The (103) surface of SrCu2GeSi in I4mm (ending in Cu over Si and, on the other side, ending in Cu over Ge) was studied in r2SCAN, where its mean surface energy equals 0.93 J/m² and its mean tensile surface stress averaged over directions equals -0.3 N/m.